DFT results

Within LDA, VBr2Cl (space group #40) is found to have a computed band gap of 0.00 eV.

ordered Ta0.25Nb0.75As0.5P0.5 (space group #8) (+1.5% biaxial strain in the (001) plane) was studied in r²SCAN, where its longest distance from P to its first shell of neighbours equals 2.584 Å and its strain normal to the (001) plane equals -1.217 %.

Within HLE16, MgTiIrGa (space group #216) (remark: doubtful) is found to have a mean electronic relative permittivity of 26.18 and a long-wavelength refractive index (mean over directions) of 5.116.

Within LDA, Ir2BC3 (space group Fmm2) (remark: doubtful: it includes the strain energy of another functional's geometry) is found to have a formation energy of 0.33 eV per atom.

IrAgCu2Al4 (space group #156) (-1.6% uniaxial strain along [0001]) was studied in r²SCAN, where its volume equals 14.8 Å³ per atom.

Within vdW-DF-C09, NaTaO2 (space group P63/mmc) is found to have an elastic constant C13 of 60.91 GPa, an elastic constant C33 of 264.9 GPa, an elastic constant C44 of 90.21 GPa, a Poisson's ratio (Hill average) of 0.214, a longitudinal speed of sound in a polycrystal of 5.976 km/s and a transverse speed of sound in a polycrystal of 3.607 km/s.

CoP2 (space group #205) was studied in SCAN, where its formation energy equals -0.30 eV per atom.

In the lab, unstrained ZnTe (zinc blende, F-43m) shows a hole mass of 0.6 m_e (single value). ZnTe (space group #181) (-2.4% biaxial strain in the (11-20) plane) was studied in PBEsol, where its hole mass (harmonic mean over directions) equals 0.091 m_e, its energy relative to the unstrained cell equals 9.967 meV/atom and its mean in-plane stress, positive in tension equals -2.598 GPa.